Computed values

Within PBE0-D3(BJ)//ωB97X-D3(BJ), gaseous SiEtCl2 (name: dichloro(ethyl)silicon) (remark: this method's mean absolute error is over its lab check's limit) is found to have an EA (adiabatic) of 2.05 eV.